DFT results

Calculations on P4_2/mnm TaO2(100)/P3_121 AlAsO4(01-12), coincidence cell 2 with r2SCAN+rVV10 with HSE06 band edges (remark: this method failed a lab check: a barrier's change between two metals on one substrate) yield a φ_Bn of 2.02 eV and a φ_Bp of 4.21 eV.